Calculated properties

diamond cubic silicon, N_Si, net charge -1, off-centre N in the optimised geometry by hybrid DFT (HSE06) (remark: from a small supercell, whose images affect the defect strongly) -> N–Si distance for the 3 nearest Si atoms among the neighbors of N and of its initial site 1.83 Å, spring constant for stretching between nitrogen and each of the 3 closest silicon atoms adjacent to it or to its initial position 9.3 eV/Å², interatomic distance between N and the 4th nearest of the silicon atoms neighboring it or its starting position 3.05 Å, N–Si stretching force constant for the 4th nearest Si among the neighbors of N and of its initial site 1.9 eV/Å²
zincblende Ge₀.₅Si₀.₅, Nᵢ, modeled as ordered, charge state q = -1 by DFT-PBEsol (remark: from a small supercell, whose images affect the defect strongly) -> d(N–Si) to the closest Si atom 1.70 Å, k_stretch(N–Si) for the nearest Si 20.5 eV/Å², d(N–Si) for the 2nd closest Si atom 1.78 Å, bond-stretching force constant between nitrogen and its 2nd closest silicon atom 12.7 eV/Å², d(N–Ge) to the closest Ge atom 1.94 Å, k_stretch(N–Ge) for the nearest Ge 11.5 eV/Å²